Computed values

Calculations on SiH3(NMe2) adsorbed on α-quartz SiO2(0001) with 9.7 F per nm² (0.70 intact molecules per nm²) with r²SCAN+rVV10 yield a smallest interatomic distance between non-bonded adsorbate H and surface Si atoms of 3.10 Å and a largest Si-H bond length change upon adsorption of 0.015 Å.